gas-phase ligand exchange between WH₃F₃ and SiH₄ to form WH₄F₂ and SiH₃F; CCSD(T)//ωB97X-D3(BJ) (remark: not checked against measurements); Δ_rH(298 K): -4.3 kJ/mol
gas-phase abstraction Ti(CH3CH(CH3)O)4 + OH → Ti(CH3CH(CH2)O)(CH3CH(CH3)O)3 + H2O; ωB97M-V//ωB97X-D3(BJ) (remark: this method missed its lab check on transition metals' reaction enthalpies); Δ_rH(298 K): -60.1 kJ/mol; free enthalpy of reaction Δ_rG at 100 °C and 1 bar: -65.4 kJ/mol; free enthalpy of reaction Δ_rG at 200 °C and 1 bar: -67.1 kJ/mol; free enthalpy of reaction Δ_rG at 300 °C and 1 bar: -68.9 kJ/mol; free enthalpy of reaction Δ_rG at 400 °C and 1 bar: -70.8 kJ/mol
MoCl₄ + H₂S → MoH(SH)Cl₄ (gas phase, oxidative addition); PBE0-D3(BJ)//ωB97X-D3(BJ) (remark: the same calculation in ωB97M-V missed its lab check on transition metals' reaction enthalpies; a species has a lower, rearranged form; the bond is only partly broken in the product); Δ_rH(298 K): 100.8 kJ/mol
Al(C₂H₅)₂(OH) + H₂O → Al(C₂H₅)(OH)₂ + C₂H₆ (gas-phase protonolysis); ωB97M-V//ωB97X-D3(BJ); Δ_rH(298 K): -149.4 kJ/mol; free enthalpy of reaction Δ_rG at 100 °C and 1 bar: -147.6 kJ/mol; free enthalpy of reaction Δ_rG at 200 °C and 1 bar: -147.6 kJ/mol; free enthalpy of reaction Δ_rG at 300 °C and 1 bar: -147.5 kJ/mol; free enthalpy of reaction Δ_rG at 400 °C and 1 bar: -147.5 kJ/mol
gas-phase ligand exchange between MoO₂I₂ and SiCl₄ to form MoO₂ClI and SiCl₃I; r²SCAN-D4//ωB97X-D3(BJ) (remark: not checked against measurements); Δ_rH(298 K): 20.4 kJ/mol
the gas-phase protolysis TaHCp2(OH)2 + H2O → TaCp2(OH)3 + H2; r²SCAN-D4//ωB97X-D3(BJ) (remark: the same calculation in ωB97M-V missed its lab check on transition metals' reaction enthalpies); Δ_rH(298 K): -74.0 kJ/mol
Al(NH₂)F₂ + NH₃ → Al(NH₂)₂F + HF (gas-phase protonolysis); r²SCAN-D4//ωB97X-D3(BJ); Δ_rH(298 K): 94.1 kJ/mol
gas-phase reaction between W(CH₃)₆ and atomic Cl yielding W(CH₂)(CH₃)₅ and HCl by abstraction; r²SCAN-D4//ωB97X-D3(BJ) (remark: the same calculation in ωB97M-V missed its lab check on transition metals' reaction enthalpies; a species has a lower, rearranged form); Δ_rH(298 K): -42.1 kJ/mol
the gas-phase ligand exchange MoOF4 + Al(C2H5)3 → MoO(C2H5)F3 + Al(C2H5)2F; CCSD(T)//ωB97X-D3(BJ) (remark: not checked against measurements); Δ_rH(298 K): -110.1 kJ/mol
the gas-phase protolysis MoO2(acac)2 + HCl → MoO2(acac)Cl + Hacac, Hacac: acetylacetone (enol), acac: acetylacetonate; PW6B95-D3(BJ)//ωB97X-D3(BJ) (remark: the same calculation in ωB97M-V missed its lab check on transition metals' reaction enthalpies); Δ_rH(298 K): 10.3 kJ/mol
Ta(CH₃O)₂F₃ + CH₃OH → Ta(CH₃O)₃F₂ + HF (gas-phase protonolysis); r²SCAN-D4//ωB97X-D3(BJ) (remark: the same calculation in ωB97M-V missed its lab check on transition metals' reaction enthalpies); Δ_rH(298 K): 28.8 kJ/mol
RhCl(CO)₂ + CH₃CH₂OH → Rh(CH₃CH₂O)(CO)₂ + HCl (gas-phase protonolysis); PW6B95-D3(BJ)//ωB97X-D3(BJ) (remark: the same calculation in ωB97M-V missed its lab check on transition metals' reaction enthalpies); Δ_rH(298 K): 51.8 kJ/mol